Calculations on a surface Al atom (bonded to 4 N, and to W of the adsorbate; 1.1 Å below the adsorbate-free surface's top heavy atom) beside reacted W(NtBu)2(NMe2)2 (split into C10H24N3W (on Al and N) and C2H6N (on Al)) on bare, unpassivated (10$\bar{1}$0) AlN (surface concentration Γ = 0.59 nm⁻²) with PBEsol ΔSCF on r2SCAN+rVV10 geometries (remark: its lab check passed, but had no case like this; its calibration, in a metal, may not carry over; other products may be lower) yield an E$_{B}$(Al 2p3/2) (adsorbate-free surface E$_{vac}$ = 0, calibrated to one experimental line) of 77.60 eV.